CaPd4In2Sn (R-3m) was studied in DFT-PBEsol, where its formation energy from the elements equals -0.60 eV atom⁻¹.

Within DFT-PBEsol, orthorhombic Ca2SiTe4 (Imma) (Imma order with 46% unlike pairs) is found to have a formation energy from the elements of -0.66 eV atom⁻¹.

Within PET-OMat-S (machine-learned potential), tetragonal MgAu5Sn intermetallic (P4/mmm) is found to have a formation energy from the elements of -0.26 eV atom⁻¹.

tetragonal Y5Cu4Ga intermetallic (P4/mmm) was studied in vdW-DF3-opt1 (remark: doubtful: it includes the strain energy of another functional's geometry), where its formation energy from the elements equals -0.34 eV atom⁻¹.

monoclinic Rh6PdCu intermetallic (C2/m) was studied in DFT-PBEsol, where its formation energy from the elements equals 0.06 eV atom⁻¹.

Mn2N (Pnnm) was studied in PET-OMat-S (machine-learned potential), where its formation energy from the elements equals -0.38 eV atom⁻¹.

Within DFT-PBEsol, tetragonal MnPtAu2 intermetallic (P4/mmm) (remark: not the ground state) is found to have a formation energy from the elements of -0.12 eV atom⁻¹.

Within PET-OMAD-S (machine-learned potential), Ga3N2P (Cmc21) is found to have a formation energy from the elements of -0.43 eV atom⁻¹.

tetragonal Zr3TaPt4Pd8 intermetallic (I4/mmm) was studied in DFT-HSE06, where its formation energy from the elements equals -0.93 eV atom⁻¹.

BaTiP2 (R-3m) was studied in r²SCAN+SOC, where its formation energy from the elements equals -1.10 eV atom⁻¹.

Within DFT-PBEsol, tetragonal Mg4Ir4Ga2SiGe (I4mm) is found to have a formation energy from the elements of -0.48 eV atom⁻¹.

Within r²SCAN+D3(BJ), monoclinic C4O2Te4 (P21/c) is found to have a formation energy from the elements of 0.20 eV atom⁻¹.

Within DFT-PBEsol, BeZn3Se4 (I-42m) is found to have a formation energy from the elements of -0.69 eV atom⁻¹.

trigonal Sn6GeC5 (P3m1) was studied in DFT-r2SCAN, where its formation energy from the elements equals 0.94 eV atom⁻¹.

Within DFT-PBEsol, FePtCo14 (Amm2) is found to have a formation energy from the elements of 0.01 eV atom⁻¹.

tetragonal Ru12Al2Ga intermetallic (I4/m) was studied in rSCAN (remark: doubtful: it includes the strain energy of another functional's geometry), where its formation energy from the elements equals -0.06 eV atom⁻¹.